First-principles data

SnSe2(1L)/Ga2Se3(1L) stack (polar Ga2Se3, α-In2Se3 prototype), 1×1 on 1×1 unit cells, mismatch taken up by the polar layer, its dipole directed away from SnSe2, which is on the side with sixfold coordination by optB86b-vdW (remark: not checked against measurements) => electrostatic potential step (vacuum above minus below) -1.106 V
ZrSe2(1L)/Al2Se3(1L) stack (polar Al2Se3, α-In2Se3 prototype), 1×1 on 1×1 unit cells, mismatch taken up by the polar layer, its dipole directed away from ZrSe2, which is on the side with sixfold coordination by optB86b-vdW (remark: not checked against measurements) => electrostatic potential step (vacuum above minus below) -1.815 V
1L-GaSe on polar 1L-CuBiP2Se6, √3×√3 GaSe on the Cu side of the 1×1 polar layer, rotated 30°, polar layer strained to match and polarized toward the interface by rev-vdW-DF2 (remark: not checked against measurements) => electrostatic potential step (vacuum above minus below) 0.258 V
monolayer GaSe-type InTe on a polar monolayer of α-In2Se3-type Ga2Se3, √3×√3 on 2×2 cells, rotated by 30°, the polar layer strained to fit, the polar layer's dipole towards GaSe-type InTe, which lies on its fourfold side by rev-vdW-DF2 (remark: not checked against measurements) => electrostatic potential step (vacuum above minus below) 1.114 V
single-layer CuInP2Se6 with the CuInP2S6 structure, at -4% biaxial strain, relaxed from a polar start, dipole pointing down by HSE06 on r2SCAN+rVV10 geometries (remark: not checked against measurements; it has no polar well) => electrostatic potential step (vacuum above minus below) -0.008 V